rev-vdW-DF2 run on amorphous InGaZnO4 with 6.9 OH per nm², band of the Hf-O stretch of O bonded to Hf and two Zn (mixed with the symmetric Zn-O stretch of O bonded to Hf and two Zn; one mode per cell) at the reacting site before the step O-HfCl3* + H2O → O-HfCl2(OH)* + HCl (earlier: HfCl4 binds at O-H and loses Cl as HCl), 1.2 nm² cell (remark: not checked against measurements; one small patch, and a learned potential made the glass; other bonds also changed, which the equation doesn't show) finished: absolute IR intensity A per cell (E-field perpendicular to the surface) = 78 km/mol
r2SCAN+rVV10 run on H:Si₀.₅Ge₀.₅(100)-2×1 with both atoms of every dimer singly H-terminated, band of the antisymmetric deformation of CH3 bonded to Si (6 modes per cell) at the reacting site after the step Si-H* + SiMe3(NMe2) → Si-SiMe3* + HNMe2, 1.2 nm² cell (remark: not checked against measurements; one random arrangement of the alloy; the product may have lower forms) finished: absolute IR intensity A per cell (E-field perpendicular to the surface) = 7.5 km/mol
PBEsol run on bare Cu(111), band of the skeletal bend at C bonded to Mo and O (mixed with the skeletal bend at Mo bonded to five C and four Cu; the 3rd highest in wavenumber of 3 such; 3 modes per cell) at the reacting site after the step Mo(CO)6 → Mo(CO)5* + CO*, 0.9 nm² cell (remark: not checked against measurements; the product may have lower forms) finished: absolute IR intensity A per cell (E-field perpendicular to the surface) = 0.0 km/mol
PBEsol run on Ge(100)-(2×1), with one H on each dimer atom, band of the symmetric N-C stretch of CH3 bonded to N (one mode per cell) at the reacting site after the step Ge-H* + SiMe3(NMe2) → Ge-NMe2* + SiHMe3, 1.3 nm² cell (remark: not checked against measurements; the product may have lower forms; rough, from few k-points) finished: in-plane infrared intensity Ix + Iy per cell = 92 km/mol